{"compound": "subsurface interstitial F under the Cu(111) surface", "system": "the most weakly bound atom of an adsorbed layer of 5.9 F atoms/nm² (3 per cell), with the others left on the surface, most stable site up to 2.15 Å deep", "method": "RPBE on rescaled rev-vdW-DF2 geometries", "remark": "the same calculation in rev-vdW-DF2 missed its lab check on pure metals; a host atom moved far off its site; metastable, as a structure with another adatom moved lies lower", "ΔE relative to on-surface F [eV]": 2.26}
{"compound": "Si-terminated C49-TiSi₂(021) with subsurface interstitial F", "system": "axes a < c < b, the most weakly bound atom of an adsorbed layer of 9.8 F atoms/nm² (8 per cell), with the others left on the surface, most stable site 2.37 to 4.73 Å deep", "method": "rev-vdW-DF2", "remark": "this method missed its lab check on pure metals; the real surface would probably be partly covered by its own adatoms", "ΔE relative to on-surface F [eV]": 3.41}
{"compound": "F incorporated interstitially just under the mixed Al–Ir termination of IrAl(110)", "system": "least strongly bound atom of the F adlayer (5.9 nm⁻², 3 per cell), lowest-energy site at a depth of up to 2.15 Å, other adatoms remaining on the surface", "method": "BEEF-vdW on rescaled rev-vdW-DF2 geometries", "remark": "the same calculation in rev-vdW-DF2 missed its lab check on pure metals; a whole plane shifted sideways, so it may depend on the slab's size", "ΔE relative to on-surface F [eV]": 5.09}
{"compound": "F incorporated interstitially just under the mixed Co–Si termination of CoSi(100)", "system": "F: 1.3 at./nm², strongest-binding site 2.15–4.3 Å deep", "method": "BEEF-vdW on rescaled rev-vdW-DF2 geometries", "remark": "the same calculation in rev-vdW-DF2 missed its lab check on pure metals", "ΔE relative to on-surface F [eV]": 5.91}
{"compound": "F at a subsurface interstitial site of Al-terminated RuAl(100)", "system": "F adlayer at 5.6 at./nm² (4 at./cell), most weakly held atom buried at its energetically preferred site 2.15–4.3 Å down, rest of the layer still on the surface", "method": "BEEF-vdW on rescaled rev-vdW-DF2 geometries", "remark": "the same calculation in rev-vdW-DF2 missed its lab check on pure metals; reference state: has an imaginary mode, so a lower structure may lie near", "ΔE relative to on-surface F [eV]": 5.09}
{"compound": "subsurface interstitial F beneath the ferromagnetic Co(0001) surface", "system": "F adlayer at 10.5 at./nm² (5 at./cell), most weakly held atom buried at its energetically preferred site 2.15–4.3 Å down, rest of the layer still on the surface", "method": "RPBE on rescaled rev-vdW-DF2 geometries", "remark": "the same calculation in rev-vdW-DF2 missed its lab check on pure metals; metastable, as a structure with a displaced host atom lies lower; reference state: metastable, as a structure with another adatom moved lies lower", "ΔE relative to on-surface F [eV]": 3.95}
{"compound": "subsurface interstitial F under the stepped Rh(211) surface", "system": "the most weakly bound atom of an adsorbed layer of 5.6 F atoms/nm² (4 per cell), with the others left on the surface, most stable site up to 2.15 Å deep", "method": "rev-vdW-DF2", "remark": "this method missed its lab check on pure metals; metastable, as a structure with a displaced host atom lies lower", "ΔE relative to on-surface F [eV]": 4.35}
{"compound": "interstitial F in the Mo(111) subsurface", "system": "least strongly bound atom of the F adlayer (5.8 nm⁻², 3 per cell), lowest-energy site at a depth of up to 2.15 Å, other adatoms remaining on the surface", "method": "BEEF-vdW on rescaled rev-vdW-DF2 geometries", "remark": "the same calculation in rev-vdW-DF2 missed its lab check on pure metals; reference state: metastable, as a structure with another adatom moved lies lower", "ΔE relative to on-surface F [eV]": 5.49}
{"compound": "subsurface interstitial F under the Si/Ti-terminated TiSi(210) surface", "system": "axes b < c < a, the most weakly bound atom of an adsorbed layer of 5.1 F atoms/nm² (5 per cell), with the others left on the surface, most stable site 2.15 to 4.3 Å deep", "method": "RPBE on rescaled rev-vdW-DF2 geometries", "remark": "the same calculation in rev-vdW-DF2 missed its lab check on pure metals", "ΔE relative to on-surface F [eV]": 2.56}
{"compound": "atomic fluorine occupying a subsurface interstice of the stepped Ir(211) facet", "system": "least strongly bound atom of the F adlayer (9.6 nm⁻², 7 per cell), lowest-energy site at a depth of up to 2.15 Å, other adatoms remaining on the surface", "method": "r²SCAN+rVV10 on rescaled rev-vdW-DF2 geometries", "remark": "the same calculation in rev-vdW-DF2 missed its lab check on pure metals; metastable, as a structure with a displaced host atom lies over 1 eV lower", "ΔE relative to on-surface F [eV]": 5.25}